Calculated properties

formula, symmetry, system, method, remark, Mg 2p binding energy minus that of magnesium substituting for zirconium in charge state -2 [eV], "initial-state term of ΔEB(Mg 2p) (reference: Mg on the Zr site, defect charge -2) [eV]", final-state screening term in ΔEB(Mg 2p) relative to Mg_Zr(q = -2) [eV]
monoclinic zirconium(IV) oxide, "P2_1/c, monoclinic", "Mg(Zr)-Hf(Zr) complex, charge 0, atom: Mg with 7 O at 2.03 to 2.35 Å, part of the defect", r2SCAN ΔSCF, "such values missed their lab check, which had only other elements; the frozen core may make Mg's shifts 10 to 20% too large", 0.44, 0.44, 0.00